We ran DFT-LDA on a (110)-oriented surface of CoNiSnSi (space group P4mm, no. 99) (film 4.5 angstroms in thickness) and found that its average nearest-neighbour interatomic distance is 2.325 Å, its geometric slab thickness excluding atomic radii is 3.020 Å and its smallest interatomic separation is 2.170 Å.

When Li₂GeWO₆ (space group R3̄, no. 148) is calculated with revPBE, the calculated smallest direct gap is 3.008 eV.

When InGa₄P₅ (space group Cm, no. 8) is calculated with PET-MAD-S 1.6 (machine-learned potential), the formation energy per atom is -0.5 eV/atom.

When a (010)-oriented surface of o-zirconium ruthenium phosphide (film 5.8 angstroms in thickness) is calculated with DFT (PBEsol), the work function φ is 4.1 eV.

We ran DFT (PBEsol) on a (101̄1)-oriented surface of aluminium diboride (space group P6/mmm, no. 191) (film 12.2 angstroms in thickness) and found that its average nearest-neighbour interatomic distance is 1.905 Å, its geometric slab thickness excluding atomic radii is 10.52 Å and its smallest interatomic separation is 1.708 Å.

When cuprous iodide (space group P3m1, no. 156) is calculated with PBE+D3(BJ), the a is 4.091 Å, the unit-cell parameter c is 21.34 Å, the ρ_calc is 6.136 g cm⁻³, the average nearest-neighbour interatomic distance is 2.606 Å and the mean interlayer distance is 7.113 Å. Measurements on CuI (cubic, F-43m) find a density of 5.67 g/cm³ (298 K).

We ran MACE-MPA-0 (machine-learned potential) on the (001) surface of Ba2ZnO3 (space group C2/c) (18.7 Å film) and found that its surface energy is 0.7 J m-2.

When a 2D sheet of SnGeSe₂ (space group Pmc2₁, no. 26) (3L) is calculated with DFT-LDA, the cleavage energy is 0.5 J m-2.